Computed values

r2SCAN + a Boltzmann size-effect model predicts that Nb3B4 (Immm, No. 71) (no grain boundaries, completely diffuse surface scattering, orientation average) (remark: not checked against measurements; its bulk resistivity comes from a calculation that missed its lab check) has a 295 K resistivity of a 5 nm-thick film of 19.8 μΩ cm, a 295 K resistivity of a 10 nm-thick film of 14.9 μΩ cm, a 295 K resistivity of a 20 nm-thick film of 12.3 μΩ cm and a 295 K resistivity of a 50 nm-thick film of 10.7 μΩ cm.